According to optB88-vdW, a neutral La-on-Mg antisite in MgLaPt4Al2 (space group R-3m) (32-atom cell, from the pure elements) (remark: doubtful: it includes the strain energy of another functional's geometry) has a defect formation enthalpy ΔHf of 2.37 eV.

At the DFT (LDA) level, a neutral N monovacancy (site 1 of 5) in trigonal Ga5InN5Sb (space group P3m1) (relative to the pure elements, supercell of 36 atoms) (remark: doubtful: it includes the strain energy of another functional's geometry) shows a defect formation enthalpy ΔHf of 2.91 eV.

At the MACE-MPA-0+D3(BJ) (machine-learned potential) level, a neutral In-on-P antisite (site 3 of 4) in triclinic GaIn6P4As3 (space group P1) (relative to the pure elements, supercell of 28 atoms) shows a defect formation enthalpy ΔHf of 1.70 eV.

At the SOGGA level, a neutral Zn-on-Zr antisite in trigonal Zn3Ni2PtZr3 (space group P31m) (relative to the pure elements, supercell of 27 atoms) (remark: doubtful: it includes the strain energy of another functional's geometry) shows a defect formation enthalpy ΔHf of 1.70 eV.

At the SOGGA level, a neutral P-on-Ga antisite (next to 3 As and 1 P) in orthorhombic Ga5InP3As3 (space group Pmm2) (relative to the pure elements, supercell of 24 atoms) (remark: doubtful) shows a defect formation enthalpy ΔHf of 2.33 eV.

According to mBEEF, a neutral native Pd interstitial in trigonal SnPd2Se3 (space group P-3) (relative to the pure elements, supercell of 36 atoms) (remark: doubtful: it includes the strain energy of another functional's geometry) has a defect formation enthalpy ΔHf of -0.31 eV.

At the hybrid DFT (HSE06) level, a neutral Pt vacancy (next to 4 Ge, 2 Pd, 2 Pt and 2 Si) in Pd3Pt5Si2Ge6 (space group Pm) (32-atom cell, from the pure elements) (remark: doubtful: it includes the strain energy of another functional's geometry) shows a defect formation enthalpy ΔHf of 1.75 eV.

According to hybrid DFT (HSE06), neutral Li in an interstitial position in monoclinic MgCa5S6 (space group C2/m) (relative to the pure elements, supercell of 36 atoms) (remark: doubtful: it includes the strain energy of another functional's geometry) has a defect formation enthalpy ΔHf of 1.43 eV.

At the DFT (PBEsol) level, a neutral Zn monovacancy (site 3 of 3) in orthorhombic GaZn5Mn2 (space group Pbam) (relative to the pure elements, supercell of 32 atoms) shows a defect formation enthalpy ΔHf of 1.36 eV.

At the DFT (PBEsol) level, neutral Cu in an interstitial position in monoclinic K4HClBr2 (space group P2/m) (relative to the pure elements, supercell of 32 atoms) shows a defect formation enthalpy ΔHf of 2.31 eV.

At the GAM level, a neutral Mg-on-In antisite (site 2 of 2) in rhombohedral SnIn2MgO6 (space group R3) (relative to the pure elements, supercell of 40 atoms) shows a defect formation enthalpy ΔHf of 0.33 eV.

At the hybrid DFT (HSE06) level, a neutral Cu vacancy (site 2 of 3) in PtCu3 (space group C2/m) (32-atom cell, Cu-rich) (remark: doubtful: it includes the strain energy of another functional's geometry) shows a defect formation enthalpy ΔHf of 1.27 eV.